Computed values

Q: What does r²SCAN+rVV10 on rev-vdW-DF2 geometries give for an ordered monolayer of the alkyne C20H38 (R-C≡CH → RCC* + ½ H2, R = octadecyl) on bare Al(111) (4.15 molecules per nm², 2 per cell) (remark: not checked against measurements)?
A: The surface work function prior to functionalisation is 4.15 eV.